amorphous In-Ga-Zn oxide (In:Ga:Zn = 1:3:2), In atom (neighbours O at 2.18, 2.19, 2.20, 2.21, 2.24 and 2.31 Å; nearest metal In at 3.27 Å; 4.57 Å from the defect) at an O vacancy holding two H (charge +1; as one H on metal and a hydroxyl; the missing O was bonded to 2 Ga and 2 Zn; nearest metals Zn at 1.7 Å, Ga at 1.9 Å, Ga at 2.3 Å, Zn at 2.5 Å and Ga at 3.4 Å) by HSE06 on r²SCAN geometries (remark: not checked against measurements; a learned potential made the glass; it may ionize in a larger cell; this method's Ga and In couplings were 30 to 70% too small in two measured radicals; the isotropic part lacks core polarization; this form is never the stable one in HSE06) => ¹¹⁵In isotropic hyperfine coupling constant 250 MHz, smallest-magnitude principal value of the ¹¹⁵In hyperfine tensor 246 MHz, second-strongest principal hyperfine coupling to the indium-115 nucleus 246 MHz, A$_{max}$(¹¹⁵In) (hyperfine principal value of largest magnitude) 257 MHz
amorphous InGaZnO4 of low density (4.75 g/cm³), In atom (neighbours O at 2.05, 2.07, 2.09 and 2.10 Å; nearest metal Ga at 3.17 Å; 4.37 Å from the defect) at an O vacancy (charge +1; the missing O was bonded to 1 In and 2 Ga; nearest metals In at 1.7 Å, Ga at 1.8 Å, Ga at 2.3 Å, Ga at 3.2 Å and Ga at 3.6 Å) by HSE06 on r²SCAN geometries (remark: not checked against measurements; a learned potential made the glass; this method's Ga and In couplings were 30 to 70% too small in two measured radicals; the isotropic part lacks core polarization; this form is never the stable one in HSE06) => ¹¹⁵In isotropic hyperfine coupling constant 61.4 MHz, smallest-magnitude principal value of the ¹¹⁵In hyperfine tensor 59.2 MHz, second-strongest principal hyperfine coupling to the indium-115 nucleus 59.3 MHz, A$_{max}$(¹¹⁵In) (hyperfine principal value of largest magnitude) 65.6 MHz